DFT results

compound, space group, system, method, remark, result
a-InGaO (In:Ga = 1:1), -, "Ga atom (with a share of the trapped electrons; neighbours O at 1.84 and 1.86 Å; nearest metal In at 2.76 Å; 2.09 Å from the defect) at an O vacancy holding one H (charge -1; as H on metal; the missing O was bonded to 1 In and 2 Ga; nearest metals Ga at 1.9 Å, Ga at 2.1 Å, In at 2.2 Å, In at 3.5 Å and Ga at 3.7 Å)", r²SCAN, "not checked against measurements; a learned potential made the glass; metals trap two of the electrons, and in HSE06 such forms are almost never as stable as charge +1; without the cell's charged background, about 0.2 eV higher per unit of positive charge; with the core hole its sign may differ", "Ga 1s XPS binding energy shift (initial-state approximation) referenced to the mean of all Ga sites in the defect-free film 0.10 eV; initial-state contribution to the Ga 1s binding energy shift, referenced to the same atom with no defect present -0.14 eV"
yttrium-doped tetragonal ZrO2 (space group P42/nmc) with Y on 6.25% of its cation sites and compensating vacancies on 1.56% of its O sites, -, "clamped to the polar phase's (001) plane at -2% biaxial strain, in its own lowest orientation, one quasi-random Zr30Y2O63 cell", r²SCAN+rVV10, -, "Z*(Y), mean 4.00 e; Z*(Zr), mean 5.44 e; Z*(O), mean -2.72 e"
a-InZnO (In:Zn = 5:1), -, "O atom (bonded to 3 In and 1 Zn; 3.11 Å from the defect) at interstitial H (charge -1; as H on metal; nearest metals In at 1.9 Å, In at 2.3 Å, Zn at 2.6 Å, Zn at 2.9 Å and In at 3.2 Å)", LAK on r²SCAN geometries, "such values missed their lab check; a learned potential made the glass; usually not the lowest form at this charge; the sign means little, as η is near 1", ¹⁷O quadrupole coupling constant (C_Q) -1.66 MHz
α-cristobalite SiO2(101) slab terminated by 2.4 Me3SiO and 2.4 OH groups per nm² of surface, -, "surface Si atom (bonded to O and 2 C, and to F of the adsorbate; 1.3 Å below the adsorbate-free surface's top heavy atom) beside reacted NF3 (split into CH3F2N (with CH3 from the slab, with no bond to the surface) and F (on Si)), coverage 0.61 per nm²", HSE06 ΔSCF on r²SCAN+rVV10 geometries, "its lab check passed, but had no case like this; one of several forms of this termination; other products may be lower", "Si 2p3/2 BE (vs. E_vac of the adsorbate-free surface, one-point calibration to experiment) 106.79 eV; EB(Si 2p3/2) − EB(substrate Si 2p3/2) -1.08 eV"
reaction Ru(chd)(CO)3(g) → Ru(s) + chd(g) + 3 CO(g), -, "chd: 1,3-cyclohexadiene", optB88-vdW//rev-vdW-DF2, "this method missed its lab check, putting depositions too far uphill", "E_elec(products) − E_elec(reactants) 2.70 eV; Gibbs reaction energy at 200 °C, all gases at 1 bar each 0.39 eV; Gibbs reaction energy at 300 °C, all gases at 1 bar each -0.05 eV; Gibbs reaction energy at 400 °C, all gases at 1 bar each -0.48 eV"
Ir(C2H4) on CO-precovered Ir(111) (3.9 CO/nm²), -, 1.03 nm² cell, rev-vdW-DF2, -, nearest-neighbour distance from adsorbate Ir to surface Ir 2.45 Å; longest iridium-carbon bond length in the adsorbate 2.12 Å; C–H bond distance in the adsorbate 1.09 Å; intra-adsorbate C–C bond length 1.43 Å
reaction MoFCl5(g) + e⁻ → MoFCl4(g) + Cl⁻(g), -, -, B2GP-PLYP-D3(BJ)//ωB97X-D3(BJ), not checked against measurements, 0 K thermochemical limit for the reaction -1.88 eV
gas-phase reaction between MoO2Br2 and SiCl2 yielding the insertion product MoO2(SiBrCl2)Br, -, -, ωB97X-D3(BJ), -, Mo–Br interatomic distance for the bond that reacts in the first reactant 2.38 Å; BO_Mayer(Mo–Br) of the reacting bond in reactant 1 1.03; Hirshfeld stockholder charge of the first reactant's molybdenum atom 0.83 e
Hf adatom on free-standing single-layer 1T-PtSe2 with a V_Pt monovacancy, -, "where it lands from above, in a periodic sheet of 47 atoms", r²SCAN+rVV10, -, "highest occupied level relative to vacuum on the atom side -5.76 eV; LUMO level, with the atom-side vacuum level as zero -4.44 eV"
H2S adsorbed on bare zinc-blende ZnS(110), -, "coverage 0.82 per nm², intact", RPBE-D3//r²SCAN+rVV10, the same calculation in r2SCAN+rVV10 missed its lab check, adsorption energy (negative if bound) -0.73 eV
otherwise hydrogen-terminated Si(110) surface, -, "reaction Ge2H6(g) → GeH3* + GeH3* (dissociative adsorption) at two bonded surface atoms (bare Si and bare Si), 1.25 nm² cell", transition-state theory on HSE06-D3(BJ)//r²SCAN+rVV10 with a CCSD(T) cluster correction, r2SCAN+rVV10 missed its lab check on barriers, log10 k_ads→TS (k in s⁻¹) at 800 °C 10.1; log10 k_ads→TS (k in s⁻¹) at 1000 °C 10.5
amorphous indium gallium zinc oxide with an atomic ratio of In:Ga:Zn = 3:1:2, -, "Zn atom (bonded to 4 O; 3.58 Å from the defect) at interstitial H (charge -1; as a hydroxyl; nearest metals Ga at 2.3 Å, In at 2.7 Å, In at 2.7 Å, Zn at 3.1 Å and In at 3.2 Å)", r²SCAN, "such values missed their lab check; a learned potential made the glass; metals trap two of the electrons, and in HSE06 such forms are almost never as stable as charge +1; includes a lasting rearrangement of the glass", ⁶⁷Zn quadrupolar coupling constant C_Q -29.9 MHz; asymmetry parameter η of the electric field gradient tensor 0.34
m-phase HfO2 (P21/c) with a zirconium content of 75% of all cations, -, "stress-free, one quasi-random Zr24Hf8O64 cell", HSE06 on r²SCAN+rVV10 geometries, not checked against measurements, energy relative to the polar orthorhombic Pca2_1 phase -63.9 meV per formula unit
Rh(cyclo[CCHCHCHCH])(CO)2* → Rh(CO)2* + cyclo[CCHCHCHCH]* on the Al/Rh-terminated RhAl(110) surface, -, -, RPBE//rev-vdW-DF2, this method puts whole depositions too far uphill, reaction energy for separately adsorbed reactants and products -0.09 eV
"Nb-substituted SrHfO3 perovskite (2 Nb replacing Hf, 1 Sr vacancy, 8-f.u. cell)", -, "lowest arrangement found, stress-free, space group P1, pseudocubic axes a ≤ b ≤ c", LDA, not checked against measurements; includes local shifts around the defects, average polar displacement of Hf along a 0.004 Å; average polar displacement of Hf along b 0.007 Å; mean Hf polar displacement ⟨uc⟩ 0.023 Å
amorphous indium gallium zinc oxide with an atomic ratio of In:Ga:Zn = 10:1:1, -, "O atom (bonded to 2 In, 1 Ga and 1 Zn; 3.04 Å from the defect) at interstitial H (charge +1; as a hydroxyl; nearest metals Zn at 2.2 Å, In at 2.5 Å, In at 2.6 Å, In at 2.7 Å and In at 2.9 Å)", r²SCAN, "not checked against measurements; a learned potential made the glass; without the cell's charged background, about 0.2 eV higher per unit of positive charge; with the core hole its sign may differ", "O 1s XPS binding energy shift (initial-state approximation) referenced to the mean of all O sites in the defect-free film -0.35 eV; initial-state contribution to the O 1s binding energy shift, referenced to the same atom with no defect present -0.06 eV"
disordered RuO2 on Ru(0001) with an OH density of 3.8 nm⁻² (ruthenium native-oxide model), -, "reaction OH* + BuPO3H2 → O2P(OH)Bu* + H2O (BuPO3H2 = butylphosphonic acid), 1.57 nm² cell", rev-vdW-DF2//r²SCAN+rVV10, not checked against measurements; its electronic state is in doubt; one patch of a glass that a learned potential made; the path is probably at a poor site, "ΔE, separated reactants → adsorbed products -1.62 eV; overall reaction energy, separated reactants to separated products -0.53 eV; byproduct desorption energy, E_des 1.09 eV"
"thermal ALD of Al3Sc on Al/Sc-terminated Al3Sc(111) from ScBr3, then Al(CH3CH(CH2)CH3)3", -, "doses: 10 Pa for 2 s then 100 Pa for 10 s, with 5 s purges", a mean-field microkinetic model on optB88-vdW//rev-vdW-DF2 (worse than guessing on published processes), this model missed its lab check; the cycles deposit an excess of the co-reactant's metal; the co-reactant alone keeps depositing its own metal, net Al deposition per ALD cycle at 200 °C 190 atoms/nm²; net Sc deposition per ALD cycle at 200 °C 0.043 atoms/nm²
InGaZnO4 in non-crystalline form, -, "reaction In-O + H2O → In-OH + H-O of one molecule with one In-O bond, at one 2.19 Å bond picked as typical, with the attacked In bonded to 6 O, and the leaving O to 4 In at angles of 108°, 112° and 139° to the bond, in the product", r²SCAN+rVV10, a learned potential made the glass; other bonds change too; the attacked bond doesn't fully break, In(attacked)–O(leaving) distance 2.38 Å; In(attacked)–O(molecule) distance 2.19 Å; distance between the attacking molecule's oxygen and the transferring hydrogen 2.50 Å; r(leaving O···transferred H) 1.00 Å
two-atom system of uncharged Ti and I in free space, -, "lowest electronic state found, head-on collision, by centre-of-mass energy", scalar-relativistic MP2, "not checked against measurements; less sure, as one determinant describes the pair poorly", r_min at 1 eV 1.965 Å; r_min at 3 eV 1.880 Å; r_min at 10 eV 1.692 Å
amorphous indium gallium zinc oxide with an atomic ratio of In:Ga:Zn = 5:1:6, -, "Ga atom (bonded to 5 O; 3.58 Å from the defect) at an O vacancy holding one H (charge -1; as H on metal; the missing O was bonded to 3 In; nearest metals In at 1.9 Å, In at 2.2 Å, In at 2.4 Å, In at 2.5 Å and Ga at 3.6 Å)", r²SCAN, "not checked against measurements; a learned potential made the glass; it may ionize in a larger cell; metals trap two of the electrons, and in HSE06 such forms are almost never as stable as charge +1; includes a lasting rearrangement of the glass; without the cell's charged background, about 0.2 eV higher per unit of positive charge; with the core hole its sign may differ", "Ga 1s XPS binding energy shift (initial-state approximation) referenced to the mean of all Ga sites in the defect-free film 0.38 eV; initial-state contribution to the Ga 1s binding energy shift, referenced to the same atom with no defect present 0.26 eV"
zinc-blende Ge0.5Si0.5, F-43m, interstitial H atom (H_i), HSE06, -, "nearest-neighbour distance dNN of H (neighbour: Si), charge +1 1.56 Å; nearest-neighbour distance dNN of H (neighbour: Si), charge -1 1.62 Å"
polar orthorhombic ZrO2 (space group Pca2_1) with 6.25% of the cations replaced by Lu and 6.25% by Ta, -, "stress-free, one quasi-random Zr28Lu2Ta2O64 cell, uniform polarization reversal through the tetragonal structure", HSE06 on r²SCAN+rVV10 geometries, not checked against measurements; probably an upper bound, ferroelectric switching barrier 40.0 meV per formula unit
gas-phase reaction Ru(chd)(CO)2 + SiF(OH)(OSiH3)2 → RuH(OSiF(OSiH3)2)(chd)(CO)2, -, "second reactant: a molecular model of a silanol beside a fluoride; surface modeled: silica; chd: 1,3-cyclohexadiene", ωB97X-D3(BJ), -, Hirshfeld stockholder charge of the first reactant's ruthenium atom 0.30 e; separation between the H and O atoms of the second reactant's reacting bond 0.96 Å; second-reactant Mayer bond order for the H–O bond that undergoes reaction 0.93